1. orthorhombic antipolar HfO₂ (space group No. 61, Pbca) containing lanthanum on 3.12% and vanadium on 3.12% of its cation sites, stress-free, one quasi-random Hf30LaVO64 cell: r²SCAN+rVV10 mean Bader charge on La atoms 2.15 e, mean Bader charge on Hf atoms 2.73 e, mean Bader charge on V atoms 2.34 e, mean Bader charge on O atoms -1.35 e